CsRbNiC2 (P-6m2) / PBEsol+DMFT / maximum dynamically screened moment of a d shell in the paramagnetic state 0.000 Bohr magnetons / maximum equal-time d-shell moment 0.924 Bohr magnetons
Y2CoCu (P4/mmm) / PBEsol+DMFT (remark: not the ground state) / maximum dynamically screened moment of a d shell in the paramagnetic state 0.565 Bohr magnetons / maximum equal-time d-shell moment 1.519 Bohr magnetons / m*/m_band 1.714
Ca2CrVO6 (C2/m) / PBEsol+DMFT / maximum dynamically screened moment of a d shell in the paramagnetic state 2.831 Bohr magnetons / maximum equal-time d-shell moment 3.021 Bohr magnetons
HfTi2N2 (Immm) / PBEsol+DMFT / maximum dynamically screened moment of a d shell in the paramagnetic state 0.085 Bohr magnetons / maximum equal-time d-shell moment 1.505 Bohr magnetons / m*/m_band 1.141
TiSHCl (R3m) / PBEsol+DMFT / maximum dynamically screened moment of a d shell in the paramagnetic state 0.041 Bohr magnetons / maximum equal-time d-shell moment 1.491 Bohr magnetons
Ir5CoAl4 (P4/mmm), (001) in-plane biaxial strain of +0.5% / PBEsol+DMFT / maximum dynamically screened moment of a d shell in the paramagnetic state 1.821 Bohr magnetons / maximum equal-time d-shell moment 2.008 Bohr magnetons
BaSrCu3O5 (Pm) / PBEsol+DMFT / maximum dynamically screened moment of a d shell in the paramagnetic state 0.384 Bohr magnetons / maximum equal-time d-shell moment 0.913 Bohr magnetons / m*/m_band 3.154
MnInGe (I4mm), lattice parameters set to MnAlGe values / PBEsol+DMFT / maximum dynamically screened moment of a d shell in the paramagnetic state 0.211 Bohr magnetons / maximum equal-time d-shell moment 1.850 Bohr magnetons
Co2AlSn2 (P-3m1), -1% biaxial strain in the (10-10) plane / PBEsol+DMFT / maximum dynamically screened moment of a d shell in the paramagnetic state 0.082 Bohr magnetons / maximum equal-time d-shell moment 1.320 Bohr magnetons / m*/m_band 1.288
WVS4 (Cmm2) / PBEsol+DMFT / maximum dynamically screened moment of a d shell in the paramagnetic state 0.281 Bohr magnetons / maximum equal-time d-shell moment 1.798 Bohr magnetons / m*/m_band 1.207
Ti2CrCoPt2Al2 (Pmmm) / PBEsol+DMFT / maximum dynamically screened moment of a d shell in the paramagnetic state 0.512 Bohr magnetons / maximum equal-time d-shell moment 1.854 Bohr magnetons / m*/m_band 1.549
MnCo2Sn (Fm-3m) / PBEsol+DMFT / maximum dynamically screened moment of a d shell in the paramagnetic state 3.516 Bohr magnetons / maximum equal-time d-shell moment 3.672 Bohr magnetons